Computed values

LiYO2 [Pnma]; DFT (r2SCAN); ρ 4.29 g/cm^3; E_coh 6.02 eV atom⁻¹ [experimental value: LiYO2 (phase not stated): density = 4.12 g/cm³]